DFT results

r2SCAN+SOC predicts that AuCu4Pd in F-43m has a DOS within ~0.2 eV of EF of 0.417 states/eV per atom.
PBEsol predicts that Pd3Hg in I4/mmm (on the lattice of Pd3In) has a DOS within ~0.2 eV of EF of 1.034 states/eV per atom and an average Fermi velocity of 2.328 10⁵ m/s.
vdW-DF-cx gives Mo4Pt3Rh intermetallic in Cmm2, no. 35 a DOS within ~0.2 eV of EF of 0.609 states/eV per atom.
HSE06 gives Ba2SrCaCu in P4/mmm (on the lattice of Ba2SrCaAg) a DOS within ~0.2 eV of EF of 0.971 states/eV per atom.
r2SCAN predicts that VMnGa in I4mm has a DOS within ~0.2 eV of EF of 0.960 states/eV per atom and an average Fermi velocity of 2.387 10⁵ m/s.
HSE06 predicts that NbNiCuIn intermetallic in F-43m, no. 216 has a DOS within ~0.2 eV of EF of 0.417 states/eV per atom, an average Fermi velocity of 5.123 10⁵ m/s, a Hill-averaged shear modulus GH of 60.29 GPa, an E_VRH of 161.2 GPa, a C11 of 206.6 GPa and a C12 of 143.5 GPa.
PBEsol gives Ta2HfW3 intermetallic in Cmmm, no. 65 a DOS within ~0.2 eV of EF of 0.943 states/eV per atom, a Hill-averaged shear modulus GH of 72.20 GPa, an E_VRH of 196.4 GPa, an unscreened plasma energy averaged over polarisation directions of 7.266 eV, a directionally averaged resistivity–mean free path product of 6.249 10⁻¹⁶ Ω m² and a ν (Hill average) of 0.360.
SCAN gives AgPtPd2 intermetallic in P4/mmm, no. 123 (remark: doubtful) a DOS within ~0.2 eV of EF of 0.963 states/eV per atom and an average Fermi velocity of 3.491 10⁵ m/s.
HSE06 gives LaTi2Si2N in I4/mmm a DOS within ~0.2 eV of EF of 0.600 states/eV per atom.
PBEsol gives SrTiNiAs2 in I-4m2 a DOS within ~0.2 eV of EF of 0.231 states/eV per atom, a Hill-averaged shear modulus GH of 32.06 GPa, an E_VRH of 83.78 GPa, a C11 of 130.8 GPa, a C12 of 55.28 GPa and a C13 of 51.57 GPa.
r2SCAN predicts that Au2AgIn intermetallic in P4/mmm, no. 123 has a DOS within ~0.2 eV of EF of 0.316 states/eV per atom, an average Fermi velocity of 11.13 10⁵ m/s, an unscreened plasma energy averaged over polarisation directions of 8.554 eV, a bare in-plane plasma frequency ωp,ab of 8.771 eV, an intraband plasma energy for polarisation parallel to the c axis of 8.102 eV and a directionally averaged resistivity–mean free path product of 8.866 10⁻¹⁶ Ω m².
r2SCAN predicts that Sc2CuIn in P4/mmm has a DOS within ~0.2 eV of EF of 0.658 states/eV per atom, an average Fermi velocity of 3.744 10⁵ m/s, an unscreened plasma energy averaged over polarisation directions of 4.037 eV, a bare in-plane plasma frequency ωp,ab of 4.265 eV, an intraband plasma energy for polarisation parallel to the c axis of 3.537 eV and a directionally averaged resistivity–mean free path product of 13.78 10⁻¹⁶ Ω m².
r2SCAN+rVV10 predicts that Sn2ZrS3Te3 in P3m1, no. 156 has a DOS within ~0.2 eV of EF of 0.206 states/eV per atom.
HSE06 predicts that Zr2MoAu intermetallic in P4/mmm, no. 123 has a DOS within ~0.2 eV of EF of 0.616 states/eV per atom and an average Fermi velocity of 4.662 10⁵ m/s.
vdW-DF3-opt1 predicts that the silver gold sulfide AgAuS2 in C2/m, no. 12 has a DOS within ~0.2 eV of EF of 0.140 states/eV per atom.
mBEEF gives Mo2ReSSe5 in Cm a DOS within ~0.2 eV of EF of 0.532 states/eV per atom.